Simulation summary

crystal & symmetry & method & result \\
\hline
TiAl$_2$Te$_4$ & R3m & HSE & calculated least direct gap 0.28 eV \\
ReSb$_5$O$_{28}$S$_4$ & P$\bar{1}$ & r²SCAN & bulk modulus 32 GPa \\
RhGe & P21/c & r²SCAN & shear modulus 64 GPa; Young's modulus 170 GPa \\
Sc$_4$HfSiO$_{20}$As$_4$ & Imma & r²SCAN & volume 11.4 Å³ per atom \\
Ta$_{26}$ThC$_{27}$ & Fm$\bar{3}$m & r²SCAN & density 14.21 g/cm³; energy above competing phases 50 meV/atom; cohesive energy 8.38 eV/atom; states at Fermi level 0.25 per eV per atom \\
T-phase Al$_3$Zn$_9$Mg$_8$ & - & r²SCAN & volume 17.0 Å³ per atom \\
Dy2Ru2Sn & Immm & r²SCAN & density 10.10 g/cm³; energy above competing phases 37 meV/atom; states at Fermi level 0.64 per eV per atom \\
Ti$_2$ZnO$_4$ & R3m & r²SCAN & magnetic moment 0.00 μB per atom \\